First-principles data

At the one-shot HSE06 on r2SCAN+rVV10 orbitals and geometries level, a t-Hf0.5Zr0.5O2 (001) slab in vacuum (P42/nmc, 2 cation layers) (indexed on a 3.6 × 3.6 × 5.2 Å cell, Hf and Zr in alternate planes, with 2 H2O taken up on each face per 26 Å² cell) (remark: this method missed its lab check; it may have no barrier to the lower form; sensitive to the arrangement of H; only metastable; the k-mesh can miss a band edge) shows a bulk-based ionization potential (IP) of the surface with higher E_vac of 6.68 eV and an IP (bulk VBM, lower-vacuum-level side) of 6.18 eV.